DFT results

Crystal  System  Method  Remark  Result
amorphous 1:1:2 indium-gallium-zinc oxide  O atom (bonded to 3 In and 1 Zn; 3.16 Å from the defect) at an O vacancy (charge +2; the missing O was bonded to 2 In, 1 Ga and 1 Zn; nearest metals In at 2.3 Å, Zn at 2.5 Å, Ga at 2.8 Å, In at 2.8 Å and Ga at 3.0 Å)  DFT (r2SCAN)  such values missed their lab check; a learned potential made the glass  C_Q(¹⁷O) -2.92 MHz; quadrupole asymmetry parameter η 0.74
alpha-quartz SiO2  (S_{O} + Ga_{Si}) complex, ground-state structure at each charge state q  DFT (r2SCAN)  not checked against measurements  charge-state -1 relaxation volume, Fermi level pinned to the valence band edge 30.7 Å^3; relaxation volume for q = -1, E_F at the CBM 15.8 Å^3; change in formation energy per unit tensile biaxial strain in the (001) plane for charge state -1 with the Fermi level at the valence band maximum -139 meV/%; strain derivative of the defect formation energy for uniaxial stress along [100] (tensile strain positive), charge state -1, E_F at the VBM, minimum over defect orientations -94 meV/%; upper limit over orientations of the formation energy vs. tensile strain slope, uniaxial stress along [100], charge -1, Fermi energy at the valence band edge -23 meV/%
reaction C6H6* → cyclo[CCHCHCHCHCH]* + H* on Si/Ti-terminated C54-TiSi2(131) (axes a < b < c)  -  optB88-vdW//rev-vdW-DF2  the same calculation in rev-vdW-DF2 missed its lab check  activation energy from the adsorbed reactant 1.47 eV; E_TS relative to the gas-phase reactant 0.05 eV
dissociation of adsorbed Si(CH3)2(CHCH2) into adsorbed Si(CH3)(CHCH2) and CH3 on the (101) surface of θ-CuAl2, Al/Cu-terminated  -  rev-vdW-DF2  not checked against measurements; the surface itself rearranges  ΔE_rxn (species adsorbed separately) 0.37 eV